formula; space group; system; method; surface energy [J/m²]; experiment
Sc2RuAl3; P63/mmc; (20-21) surface; r²SCAN; 1.73; -
hexagonal close-packed zirconium; -; (10-11)-oriented surface; r²SCAN; 1.73; Zr (α (hcp), P63/mmc): mean surface energy 1.9 J/m²
Zr2Be2Tl; P4/mbm; (221) surface; r²SCAN; 2.00; -
Ni2Co7; No. 162; (2-1-12)-oriented surface; r²SCAN; 2.54; -